Mg2Cd2Te3S [Cm] by r2SCAN0 -> energy relative to the composition-weighted average of MgCdS2 and MgCdTe2 in their Cm forms 12.79 meV per atom